Computed values

formula	symmetry	theory	remark	ΔH_mix relative to NiAl (Pm-3m) and NiMn (Pm-3m) [meV atom⁻¹]
tetragonal AlMnNi2	P4/mmm	DFT-PBE	doubtful: it includes the strain energy of another functional's geometry	-25.36